{"compound": "reaction Ru(EtCp)(dmpd)* + H* → Ru(EtCp)* + Hdmpd* on Ru(10-15)", "system": "Hdmpd: 2,4-dimethyl-1,3-pentadiene, dmpd: 2,4-dimethylpentadienyl", "method": "harmonic transition-state theory on r2SCAN+rVV10//rev-vdW-DF2", "remark": "the same calculation in rev-vdW-DF2 missed its lab check on barriers; an adsorbate's ring lies on the surface, and has nearly left its metal; the barrier may be far too high, as the path may not begin at the reactant's lowest pose; only an estimate, as no saddle converged", "log₁₀(k_−1/s⁻¹), reverse step, per site with θ = 1 for each reacting adsorbate, T = 300 °C": -18.8}
{"compound": "interstitial O near the interface of amorphous Al2O3 on amorphous InGa3Zn2O8", "system": "2.2 Å into the amorphous InGa3Zn2O8 from interface 1, bonded to 1 Al + 1 In + 1 Zn at charge +2, bonded to 2 Al + 1 Ga + 1 Zn at charge -2", "method": "hybrid DFT (HSE06)", "remark": "one site in one model; its depth differs with its charge; this method missed its lab check", "17O isotropic hyperfine interaction at the main spin-bearing atom, charge state -1 [MHz]": -71.8}
{"compound": "the gas-phase dissociative ionization e⁻ + V(NtBu)F3 → V(NtBu)F2⁺ + F + 2 e⁻", "method": "PBE0-D3(BJ)//ωB97X-D3(BJ)", "remark": "not checked against measurements", "thermodynamic threshold (T = 0 K) [eV]": 13.58}
{"compound": "freestanding (111)-oriented monoclinic HfO2 (P21/c) thin film with a thickness of 6 cation layers", "system": "gadolinium doping in the second cation plane, 2 Gd in place of Hf plus 1 O vacancy per 49 Å², bare surfaces", "method": "r2SCAN on r2SCAN+rVV10 geometries", "remark": "the same calculation in r2SCAN+rVV10 missed its lab check", "dopant segregation energy relative to the middle of the slab (negative = favorable) [eV per Gd]": -0.610}
{"compound": "ligand exchange Ti(CH3CH(CH3)O)4 + Al(CH3)3 → Ti(CH3CH(CH3)O)3(CH3) + Al(CH3CH(CH3)O)(CH3)2 in the gas phase", "method": "ωB97X-D3(BJ)", "distance between the newly bonded Ti and C atoms in the first product [Å]": 2.08, "Mayer bond order (MBO) of the newly formed Ti–C bond in the first product": 1.14, "Ti Hirshfeld charge (first product) [e]": 0.57, "length of the new aluminum–oxygen bond in the second reaction product [Å]": 1.70, "Mayer bond index for the Al-O bond formed in the second product": 1.14, "Hirshfeld charge on Al in the second product [e]": 0.61}
{"compound": "amorphous indium-gallium oxide (1:1 In:Ga)", "system": "Ga atom (bonded to 5 O at 1.88 to 2.27 Å), quenched structure 7, no defects", "method": "DFT (r2SCAN)", "remark": "such values missed their lab check; a learned potential made the glass", "⁷¹Ga quadrupole coupling C_Q (eQV_zz/h) [MHz]": -17.2, "EFG asymmetry parameter η": 0.84}
{"compound": "interstitial O near the interface of SiO2 on 4H-SiC(11-20)", "system": "0.8 Å into the amorphous SiO2 from interface 1, bonded to 2 Si at charge 0, bonded to 2 Si at charge -2", "method": "HISS", "remark": "one site in one model; shallow levels aren't counted; includes a wider rearrangement of the stack; the defect moves or rebonds away from this site; its depth differs with its charge", "stable charge state q at E_F = E_V (4H-SiC) [e]": 0.00, "equilibrium charge state at E_F = E_C in 4H-SiC [e]": -2}
{"compound": "VN", "space_group": "P-6m2", "system": "In migration by the vacancy mechanism, starting from In on N's site and a vacancy of N, whose lowest pair has In moved to V's site", "method": "DFT (r2SCAN)", "remark": "this method missed its lab check; a structure wasn't relaxed in its final electronic state; an upper bound", "E_a for diffusion at constant c_v [eV]": 2.67}
{"compound": "amorphous In-Ga-Zn oxide (In:Ga:Zn = 2:3:1)", "system": "O atom (of a hydroxyl; neighbours Ga at 2.03 Å (which has 6 O), Zn at 2.12 Å (5 O), In at 2.20 Å (6 O); H at 1.008 Å; 1.01 Å from the defect) at interstitial H (charge -1; as a hydroxyl; nearest metals Zn at 2.3 Å, Zn at 2.4 Å, In at 2.6 Å, Ga at 2.6 Å and Ga at 2.7 Å)", "method": "DFT (r2SCAN)", "remark": "such values missed their lab check; a learned potential made the glass; metals trap two of the electrons, and in HSE06 such forms are almost never as stable as charge +1; includes a lasting rearrangement of the glass", "nuclear quadrupole coupling constant C_Q of ¹⁷O [MHz]": -3.54, "EFG asymmetry parameter η": 0.53}
{"compound": "post-reaction complex of the ligand exchange Ti(CH3)F3 + Al(CH3)3 → Ti(CH3)2F2 + Al(CH3)2F in the gas phase", "system": "multiplicity = 1", "method": "ωB97X-D3(BJ)", "entropy change from the isolated reactants at 298 K and 1 bar [J/(mol K)]": -168.2, "length of the extra fluorine-aluminum bond connecting the two reaction partners [Å]": 1.83, "bond order (Mayer) of the additional F···Al bonding interaction between the reactants": 0.56, "total Hirshfeld charge of the reactant 1 fragment [e]": -0.08}
{"compound": "non-crystalline SiO2 carrying 4.1 OH per nm² of surface", "system": "surface O atom (bonded to Si, and to Sn of the adsorbate; 0.3 Å below the adsorbate-free surface's top heavy atom; one of 2 alike) beside the adsorbed product of the step O-H* + O-SnBr3* → (O)2SnBr2* + HBr (earlier: SnBr4 binds at O-H and loses Br as HBr), areal coverage of 0.69 per square nanometer", "method": "r2SCAN ΔSCF on r2SCAN+rVV10 geometries", "remark": "its lab check passed, but had no case like this; one small patch, and a learned potential made the glass; the surface is metastable, as it has a lower form; the product may have lower forms", "BE(O 1s) relative to E_vac of the surface prior to adsorption (single-line experimental calibration) [eV]": 537.67, "ΔE_B(O 1s) relative to the substrate line [eV]": -0.54, "O 1s core-level shift excluding final-state screening, relative to the same line of the substrate [eV]": 0.05, "core-hole screening contribution to the O 1s BE shift relative to the substrate signal [eV]": -0.59}
{"compound": "amorphous Ga2O3", "system": "O vacancy with one H 3.4 Å away (charge 0; as H on metal; the missing O was bonded to 3 Ga; the metals nearest to the vacant site are Ga at 2.2 Å, Ga at 2.4 Å, Ga at 2.6 Å, Ga at 3.1 Å and Ga at 3.3 Å)", "method": "DFT (r2SCAN)", "remark": "not checked against measurements; a learned potential made the glass; this form is never the stable one in HSE06", "overall ESR hyperfine broadening from In, Ga and H nuclei (standard deviation σ) [mT]": 181.0, "standard deviation of the complete electron paramagnetic resonance line shape from hyperfine coupling to all indium, gallium and hydrogen nuclei but the single largest contributor [mT]": 2.7, "unpaired-spin participation ratio relative to the cell size (about 180 atoms)": 0.014}
{"compound": "single He atom inserted into amorphous Ti42Si8N50", "system": "single supercell, highest TS on the easiest percolation path, d(Ti) = 1.88, 1.96, 2.07 Å, w/o ZPE", "method": "RPBE on rescaled r2SCAN geometries", "remark": "not checked against measurements; for H in metallic glasses such barriers are mostly above the measured ones; a learned potential made the glass", "E_a,perm per atom (He gas reference) [eV]": 3.00, "activation energy of the diffusion coefficient [eV]": 2.39}
{"compound": "COOH(ads) on Ir(211) at a preadsorbed hfac coverage of 1.6 nm⁻²", "system": "1.82 nm² cell, hfac: hexafluoroacetylacetonate", "method": "rev-vdW-DF2", "net QTAIM charge on the adsorbate [e]": -0.22, "ΔΦ (after minus before adsorption) [eV]": -0.01, "highest adsorbate normal-mode frequency (harmonic approximation) [cm^-1]": 3547}
{"compound": "Rh(CH2CHCH2)(CO)2 adsorbed on Rh(111) precovered with 6.0 NH per nm²", "system": "1.01 nm² cell", "method": "optB88-vdW//rev-vdW-DF2", "remark": "the same calculation in rev-vdW-DF2 missed its lab check on clean surfaces; the layer rearranges into a higher form than its reference, and a lower one may exist", "adsorption energy, with more negative values meaning stronger binding [eV]": -2.39, "shift in adsorption energy vs. the clean surface (positive if weaker) [eV]": 0.86}
{"compound": "WSi2", "space_group": "I4/mmm, tetragonal", "system": "W-rich by 0.2 at.%", "method": "r2SCAN + dilute-defect thermodynamics", "remark": "this method missed its lab check on diffusion in compounds; uses lower magnetic states in which it wasn't relaxed; may not be converged with the cell's size", "Q_eff ⊥ c (300 °C, W antisite-vacancy pair, formation + migration) [eV]": 1.24}
{"compound": "tetragonal (P42/nmc) HfO2 with Sc on 6.25% of the cation sites and V on 6.25% of the cation sites", "system": "stress-free, one quasi-random Hf28Sc2V2O64 cell", "method": "r2SCAN+rVV10", "remark": "the tetragonal cell is distorted, and is tetragonal only on average", "effective CN of O": 3.1, "mean bond length of oxygen atoms [Å]": 2.081}
{"compound": "a Ge dangling bond (backed by two Ge and one O) near the interface of Al2O3 on Ge(001)", "system": "0.9 Å into the Ge from interface 1, the upper (001) face of Ge against Al2O3, total charge 0, reaction: Ge• + HCl → Ge-Cl + H", "method": "DFT (r2SCAN)", "remark": "one path at one site in one model; the released atom ends up bonded, not free; not checked against measurements", "initial-state energy, E_IS, with the lone neutral dangling bond and HCl in the gas phase as the energy zero [eV]": 0.44, "E_TS − E(DB⁰) − E(HCl, gas) [eV]": 0.68}
{"compound": "4H-SiC", "system": "carbon self-interstitial paired with an oxygen interstitial defect, net magnetization 1 μB (q = -1), 0 μB (q = -2)", "method": "DFT (r2SCAN)", "remark": "such values missed their lab check", "Franck–Condon relaxation energy in charge state -1 after a vertical transition from charge state -2 [eV]": 0.80, "Huang–Rhys S of the final charge state -1 after a vertical transition at the geometry of charge state -2": 19, "effective phonon frequency ħΩ for charge state -1 in the -1/-2 configuration coordinate diagram [meV]": 39, "Franck–Condon relaxation energy in charge state -2 after a vertical transition from charge state -1 [eV]": 0.48, "Huang–Rhys S of the final charge state -2 after a vertical transition at the geometry of charge state -1": 8.2, "effective phonon frequency ħΩ for charge state -2 in the -1/-2 configuration coordinate diagram [meV]": 53}
{"compound": "amorphous indium-zinc oxide (5:1 In:Zn)", "system": "O atom (bonded to 4 In; 3.05 Å from the defect) at interstitial H (charge +1; as a hydroxyl; nearest metals In at 2.7 Å, Zn at 2.7 Å, In at 2.8 Å, In at 2.9 Å and In at 3.2 Å)", "method": "LAK on r2SCAN geometries", "remark": "such values missed their lab check; a learned potential made the glass; includes a lasting rearrangement of the glass", "nuclear quadrupole coupling constant C_Q of ¹⁷O [MHz]": 2.89}
{"compound": "hydroxyl-terminated α-Al2O3(0001) at a bridging OH coverage of 15.3 nm⁻²", "system": "Ni atom (in C3NiO3; bonded to 3 C, and to O of the surface) of the adsorbed product of the step Ni(CO)4 → Ni(CO)3* + CO, areal coverage of 0.73 per square nanometer", "method": "r2SCAN ΔSCF on r2SCAN+rVV10 geometries", "remark": "not checked against measurements; the product may have lower forms; less sure for a transition metal in a compound", "Ni 2p3/2 core-level shift with respect to Ni bound to 4 C atoms in gaseous Ni(CO)4 [eV]": -2.55, "Ni 2p3/2 initial-state shift vs. Ni bound to 4 C in Ni(CO)4(g) [eV]": -1.81, "final-state contribution to the Ni 2p3/2 core-level shift relative to Ni bonded to 4 C in gas-phase Ni(CO)4 [eV]": -0.74}
{"compound": "gas-phase dissociative ionization e⁻ + Zr(NH2)3(NMe2) → Zr(NH2)3⁺ + NMe2 + 2 e⁻", "method": "CCSD(T)//ωB97X-D3(BJ)", "remark": "not checked against measurements", "thermodynamic threshold (T = 0 K) [eV]": 9.64}
{"compound": "bare W(110)", "system": "surface W atom (bonded to 10 W, and to N of the adsorbate; 0.1 Å above the adsorbate-free surface's top heavy atom; one of 2 alike) beside the adsorbed product of the step NMe2* → MeN=CH2* + H* (earlier: NMe2 is adsorbed alone), coverage 0.88 per nm²", "method": "r2SCAN ΔSCF on r2SCAN+rVV10 geometries", "remark": "its lab check passed, but had no case like this; the product may have lower forms", "W 4f7/2 core-level binding energy (CLBE, Fermi-level reference, aligned to one measured peak) [eV]": 31.28, "ΔE_B(W 4f7/2) relative to the substrate line [eV]": -0.11, "W 4f7/2 core-level shift excluding final-state screening, relative to the same line of the substrate [eV]": 0.02, "core-hole screening contribution to the W 4f7/2 BE shift relative to the substrate signal [eV]": -0.13}
{"compound": "C-type Sc2O3", "system": "nickel interstitial defect", "method": "r2SCAN with HSE06 band edges", "remark": "a lower state may be missing; such peaks were too low in GaN", "free-to-bound emission peak (radiative hole capture, initial q = +1) [eV]": 1.96}